DFT results

[GGA-PBEsol] Ge1 Ni2 V1 (P2_1/m, no. 11), (010) slab, 3.8 Å thick film: density of states N(E) averaged over approximately EF ± 0.2 eV = 1.014 states/eV per atom
[GGA-PBEsol] Ag1 Ga1 In1 La1 (F-43m, no. 216), (110) slab, 12.6 Å thick film: surface energy σ = 0.82 J/m²
[rSCAN] In2 Ti3 V1 (Amm2, no. 38) (remark: doubtful: it includes the strain energy of another functional's geometry): energy relative to the composition-weighted average of V2In and Ti2In in their I4/mmm forms = -18.60 meV atom⁻¹
[DFT-LDA] In5AlAs6 (R3), neutral Cu interstitial, 24-atom cell, from the pure elements (remark: doubtful: it includes the strain energy of another functional's geometry): energy of formation = 1.37 eV